Within SevenNet-l3i5 (machine-learned potential), alpha-tungstic oxide [P4/ncc] (+3.6% uniaxial strain along [100], other dimensions held) is found to have a ΔE vs. the undeformed cell of 13.49 meV atom⁻¹ and a σ_uniaxial (tensile > 0) of 9.677 GPa.
SrMgAg2In2 [P-3m1] (-0.5% biaxial strain in the (0001) plane) was studied in r2SCAN (remark: doubtful), where its ΔE vs. the undeformed cell equals 0.630 meV atom⁻¹.
LiSmPd2P2 [P-3m1] (-2.4% uniaxial strain along [1-100]) was studied in CHGNet 0.3.0 (machine-learned potential), where its ΔE vs. the undeformed cell equals 1.848 meV atom⁻¹ and its σ_uniaxial (tensile > 0) equals -1.529 GPa.
W3Co2Al3 [P-62m] (+2.4% biaxial strain in the (11-20) plane, other dimensions held) was studied in EAM (force field) (remark: doubtful: the cells may differ in a second way, such as a distortion that only some of them made, so their differences needn't come from the stated change), where its ΔE vs. the undeformed cell equals -54.18 meV atom⁻¹ and its mean in-plane normal stress in the tension-positive convention equals 8.242 GPa.
Within r2SCAN, ZnCdHg4S2Se4 [Cm] (+1.5% biaxial strain in the (100) plane) is found to have a ΔE vs. the undeformed cell of 2.794 meV atom⁻¹ and a mean in-plane normal stress in the tension-positive convention of 1.144 GPa.
Within PET-OMat-S (machine-learned potential), Fe2CoNi5 [Pmmm] (-2.4% uniaxial strain along [001]) is found to have a ΔE vs. the undeformed cell of 2.707 meV atom⁻¹ and a σ_uniaxial (tensile > 0) of -3.225 GPa.
SrIr2O6 [P-31m] (+1.5% uniaxial strain along [0001]) was studied in MACE-MPA-0 (machine-learned potential), where its ΔE vs. the undeformed cell equals 0.614 meV atom⁻¹ and its σ_uniaxial (tensile > 0) equals 0.889 GPa.
Within PBEsol, half-Heusler YNiBi [F-43m] (+2% biaxial strain in the (001) plane) is found to have a ΔE vs. the undeformed cell of 10.42 meV atom⁻¹ and a mean in-plane normal stress in the tension-positive convention of 3.768 GPa.
Nb7C2N5 [Immm] (-2% biaxial strain in the (010) plane) was studied in PET-OMAD-S (machine-learned potential), where its ΔE vs. the undeformed cell equals 18.25 meV atom⁻¹ and its mean in-plane normal stress in the tension-positive convention equals -14.42 GPa.
YbLa2O4I [P4/mmm] (+2% biaxial strain in the (001) plane) was studied in PBEsol (remark: 4f levels left out), where its ΔE vs. the undeformed cell equals 8.653 meV atom⁻¹ and its mean in-plane normal stress in the tension-positive convention equals 3.752 GPa.
MgHf3N4 [I4/mmm] (+0.75% uniaxial strain along [001]) was studied in PET-MAD-S 1.6 (machine-learned potential), where its ΔE vs. the undeformed cell equals 0.954 meV atom⁻¹ and its σ_uniaxial (tensile > 0) equals 3.454 GPa.
Within PET-OMAD-S (machine-learned potential), MgCdGe [F-43m] (+2.25% uniaxial strain along [111]) is found to have a ΔE vs. the undeformed cell of 2.216 meV atom⁻¹ and a σ_uniaxial (tensile > 0) of 1.507 GPa.
alpha-Al4SiC4 (-1% uniaxial strain along [0001]) was studied in r2SCAN, where its ΔE vs. the undeformed cell equals 1.439 meV atom⁻¹ and its σ_uniaxial (tensile > 0) equals -4.093 GPa.
Within r2SCAN, Ce2O2Cl5 [Cmmm] (-1.5% biaxial strain in the (010) plane) is found to have a ΔE vs. the undeformed cell of 5.104 meV atom⁻¹ and a mean in-plane normal stress in the tension-positive convention of -2.254 GPa.
Co3NiCu2 [P4mm] (-0.5% biaxial strain in the (001) plane) was studied in EAM (force field), where its ΔE vs. the undeformed cell equals 0.293 meV atom⁻¹ and its mean in-plane normal stress in the tension-positive convention equals -0.818 GPa.
CrPd3 [I4/mmm] (-2.4% biaxial strain in the (001) plane) was studied in PBEsol, where its ΔE vs. the undeformed cell equals 11.89 meV atom⁻¹ and its mean in-plane normal stress in the tension-positive convention equals -6.142 GPa.
SnSi2O6 [C222] (-2.4% biaxial strain in the (001) plane) was studied in rigid-ion Morse (force field), where its ΔE vs. the undeformed cell equals 5.918 meV atom⁻¹ and its mean in-plane normal stress in the tension-positive convention equals -2.358 GPa.
ZrTi2VC4 [C2/m] (-3.6% biaxial strain in the (001) plane) was studied in GFN1-xTB (tight binding), where its ΔE vs. the undeformed cell equals 42.56 meV atom⁻¹ and its mean in-plane normal stress in the tension-positive convention equals -20.73 GPa.
HfZrTiRuN4 [P2/m] (+1.5% biaxial strain in the (001) plane) was studied in PET-OMAD-S (machine-learned potential), where its ΔE vs. the undeformed cell equals 5.816 meV atom⁻¹ and its mean in-plane normal stress in the tension-positive convention equals 5.810 GPa.
Within PBEsol, Pd3In7 [Im-3m] (-1.2% uniaxial strain along [001]) is found to have a ΔE vs. the undeformed cell of 0.994 meV atom⁻¹ and a σ_uniaxial (tensile > 0) of -1.332 GPa.
Within MACE-MPA-0 (machine-learned potential), Sr2LaTaO6 [C2/m] (-1% biaxial strain in the (001) plane) is found to have a ΔE vs. the undeformed cell of 1.622 meV atom⁻¹ and a mean in-plane normal stress in the tension-positive convention of -1.671 GPa.
Within PBEsol, ordered CdSe0.8Te0.2 [R3m] (-0.5% biaxial strain in the (11-20) plane) is found to have a ΔE vs. the undeformed cell of 0.437 meV atom⁻¹ and a mean in-plane normal stress in the tension-positive convention of -0.362 GPa.
Within PET-OMat-S+D3(BJ) (machine-learned potential), Ba2PbZr3O9 [C2] (+2.4% biaxial strain in the (100) plane) is found to have a ΔE vs. the undeformed cell of 13.15 meV atom⁻¹ and a mean in-plane normal stress in the tension-positive convention of 5.610 GPa.
Within r2SCAN, TaNb3As2P2 [Cm] (+0.75% biaxial strain in the (001) plane) is found to have a ΔE vs. the undeformed cell of 1.615 meV atom⁻¹ and a mean in-plane normal stress in the tension-positive convention of 2.171 GPa.